Calculated properties

At the optB88-vdW level, the lithium silver beryllium phosphide LiAgBe2P2 in P4mm (remark: doubtful: it includes the strain energy of another functional's geometry) shows an energy of mixing from LiBeP and AgBeP in the P4/nmm structure of -2.860 meV/atom.